crystal  symmetry  system  theory  remark  result
diamond cubic Si  Fd-3m  As on Si's site next to a vacancy of Si, charge 0, spin 1/2, about Cs symmetry, nucleus: Si with 3 Si at 2.34 Å, with the most spin  DD-PBE0 on HSE06 geometries  -  site spin magnetisation (Voronoi-cell integration) 0.487 electrons
4H-SiC  P63mc  interstitial H next to interstitial O, 4H polytype, charge 0, spin 1/2, about C1 symmetry, nucleus: Si with 3 C at 1.83 to 1.89 Å and 1 O at 1.87 Å, with the most spin  HSE06  this charge is never the stable one  site spin magnetisation (Voronoi-cell integration) 0.210 electrons; s-orbital spin population in the atom's PAW sphere 0.006 electrons; integrated p spin density inside the atomic PAW sphere 0.073 electrons; d-projected spin magnetization within the atom's PAW sphere 0.017 electrons
monoclinic HfO2  P21/c  C on O's site next to a vacancy of O, charge -1, spin 1/2, on the O site with 4 Hf at a mean 2.20 Å and the O site with 3 Hf at a mean 2.08 Å, about C1 symmetry, nucleus: Hf with 7 O at 2.05 to 2.26 Å, 3.37 Å from the atom with the most spin  r2SCAN on HSE06 geometries  -  site spin magnetisation (Voronoi-cell integration) 0.006 electrons
α-quartz SiO2  -  substitutional phosphorus on the silicon site complexed with substitutional germanium on the silicon site (PSi–GeSi), charge 0, spin 1/2, about C1 symmetry, nucleus: Si with 4 O at 1.60 to 1.62 Å, 3.19 Å from the atom with the most spin  r2SCAN on HSE06 geometries  this charge is never the stable one  site spin magnetisation (Voronoi-cell integration) 0.007 electrons